Computed values

At the ωB97X-D3(BJ) level, gaseous AlMe2(CF3) (name: dimethyl(trifluoromethyl)aluminium) shows a shortest Al-C distance (center to ligand) of 1.939 Å, a longest Al-C distance (center to ligand) of 2.030 Å, a smallest C-Al-C angle of 116 degrees and a largest C-Al-C angle of 128 degrees.
According to DD-PBE0, self-trapped holes (a peroxide at charge +2) in amorphous In-Ga-Zn oxide (In:Ga:Zn = 1:4:1) (on atoms within a few Å of an O site at the top of the valence band, originally bonded to Ga at 1.90 Å, Zn at 1.91 Å, Zn at 1.98 Å, Fermi level at the conduction band minimum, against the perfect film) (remark: a learned potential made the glass; not checked against measurements, and a related check on crystals missed; one site in one model; includes a lasting rearrangement of the glass) has a formation energy (charge +2) of 5.67 eV.